Simulation summary

compound	method	C–O bond distance in the adsorbate [Å]
Hf(CH3O)(MeCp) adsorbed on Hf/N-terminated HfN(100)	rev-vdW-DF2	1.42